Simulation summary

LiBa2Ag3Bi4 (P-4m2, No. 115) / r2SCAN / net spin moment 0.00 μB per atom
ScMoO4 (P2/c) / r2SCAN / net spin moment 0.00 μB per atom
Ba2LaCu2TaO8 (P4/mmm, No. 123) / r2SCAN / net spin moment 0.00 μB per atom
BaFe2OS2 (Pmmn, No. 59) / r2SCAN / net spin moment 0.00 μB per atom
Er4GeTe3 (Cmmm, No. 65) / r2SCAN (remark: 4f moments left out) / net spin moment 0.00 μB per atom
indium monosulfide (Fm-3m, No. 225) / r2SCAN+rVV10 / net spin moment 0.00 μB per atom
MgHg2Te3 (Cc, No. 9) / r2SCAN+rVV10 / net spin moment 0.00 μB per atom
CoNbO4 (C2/m, No. 12) / r2SCAN+U / net spin moment 0.00 μB per atom